Computed values

| Crystal | System | Theory | Remark | Soft-mode frequency along the a axis [cm-1] | b-axis soft-mode frequency [cm-1] | Soft TO mode frequency for E ∥ c [cm-1] | Relative contribution of the soft mode to the lattice dielectric constant along a | Proportion of the ionic dielectric response along b arising from the soft phonon | Soft-mode fraction of the ionic dielectric constant along c |
|---|---|---|---|---|---|---|---|---|---|
| BaTiO3 in the perovskite structure with 1 Zn and 2 La substituting for Ti and Ba, respectively, per 8 f.u. | most favorable arrangement found, cell and ions relaxed, space group Cm (No. 8), referred to pseudo-cubic axes a ≤ b ≤ c | DFT-LDA | the same calculation in r2SCAN+rVV10 missed its lab check; the cell is polar, so this may be a frozen ferroelectric's response | 49 | 147 | 147 | 0.84 | 0.14 | 0.14 |
| Pb-doped Sr5Ti4O13 (Ruddlesden-Popper phase, 1 Sr replaced per 2 formula units) | stress-free, space group P1, the ideal Ruddlesden-Popper cell's axes a ≤ b | DFT (PBEsol) | the same calculation in r2SCAN+rVV10 missed its lab check; the cell is polar, so this may be a frozen ferroelectric's response | 36 | 52 | 163 | 0.27 | 0.28 | 0.15 |